Simulation summary

## ScZrNi2 in Fm-3m, (110) surface, 6.7 Å film
GAM results
WF: 3.50 eV

## YRhPO(100) surface in P4/nmm, tetragonal, 5.9 Å thick
DFT (LDA) results
remark: doubtful
WF: 4.14 eV

## TiV₂Ir(110) surface in F4̄3m, cubic, 8.5 Å thick
MS-B86bl results
WF: 4.46 eV

## TaRuSi in Pnma, (010) surface, 5.8 Å film
r2SCAN+SOC results
WF: 4.68 eV

## Ba₂CuZn(101̄0) surface in P6₃/mmc, hexagonal, 11.5 Å thick
WC results
WF: 1.23 eV

## Sr₃Au₂Ga₄(010) surface in C2/m, monoclinic, 9.0 Å thick
DFT (r2SCAN) results
WF: 3.30 eV

## ScCu₄P₂(112̄0) surface in R3̄m, rhombohedral, 7.8 Å thick
DFT-PBEsol results
WF: 4.32 eV

## Ru₂PtAl₃(101) surface in P4/mmm, tetragonal, 5.7 Å thick
r2SCAN+SOC results
WF: 3.98 eV

## V2RhPt3 in Pmm2, (110) surface, 6.6 Å film
HISS results
WF: 5.11 eV

## Te (tellurium) in Pm3̄m, cubic, (001) face, 16.2 Å thick
DFT-PBEsol results
WF: 4.63 eV
lab value: Te (P3121): work function = 4.7 eV (contact potential)

## WPt8 in I4/mmm, (001) surface, 7.8 Å film
optPBE-vdW results
WF: 5.65 eV

## RhAg₈(001) surface in I4/mmm, tetragonal, 4.1 Å thick
N12 results
WF: 4.24 eV